First-principles data

A C atom (in C4H12N2Si; bonded to 2 H and N) of the adsorbed product of the step O-SiH(NMe2)2* + H → O-SiH(NMe2)(NMeCH2)* + H2 (earlier: SiH(NMe2)3 binds at O-H and loses NMe2 as HNMe2) on α-cristobalite SiO2(101) with 4.9 single silanols per nm² (coverage 0.61 per nm²) was studied in HSE06 ΔSCF on r2SCAN+rVV10 geometries (remark: its lab check passed, but had no case like this; the product may have lower forms; about the mean of a spin-split line), where its core-level C 1s binding energy (from the vacuum level of the adsorbate-free surface, calibrated to one measured line) equals 290.53 eV.